Calculated properties

NaCl-type tin monophosphide by PBEsol (remark: doubtful) -> D(E) averaged from about 0.4 eV below to about 0.4 eV above E_F 0.325 states/eV per atom
Sn3Ge3Si4 [R3m], P substituting for Si (site 1 of 4), 8.33% P by PBEsol (remark: doubtful) -> D(E) averaged from about 0.4 eV below to about 0.4 eV above E_F 0.161 states/eV per atom